Calculated properties

wurtzite OZn (P6_3mc), Ce on the Zn site (CeZn), charge +2, no free-carrier scattering, 1e20 defects/cm³ / PBEsol (partly with r2SCAN force constants) + T-matrix and Boltzmann transport (remark: the same calculation in r2SCAN missed its lab check on dopants that give free carriers) / mean phonon-defect scattering rate from the mass change alone (1.5 THz): 2.4 ns⁻¹ / mean phonon-defect scattering rate from the mass change alone (2 THz): 16 ns⁻¹ / mean phonon-defect scattering rate from the mass change alone (3 THz): 25 ns⁻¹ / mean phonon-defect scattering rate from the mass change alone (4 THz): 18 ns⁻¹
zinc-blende AsIn (F-43m), Gd on the In site (GdIn), neutral, 1e20 defects/cm³ / PBEsol (partly with r2SCAN force constants) + T-matrix and Boltzmann transport (remark: the same calculation in r2SCAN missed its lab check; the host's gap nearly or wholly closes in this functional) / mean phonon-defect scattering rate from the mass change alone (0.5 THz): 0.012 ns⁻¹ / mean phonon-defect scattering rate from the mass change alone (1 THz): 0.56 ns⁻¹ / mean phonon-defect scattering rate from the mass change alone (1.5 THz): 7.0 ns⁻¹ / mean phonon-defect scattering rate from the mass change alone (2 THz): 4.2 ns⁻¹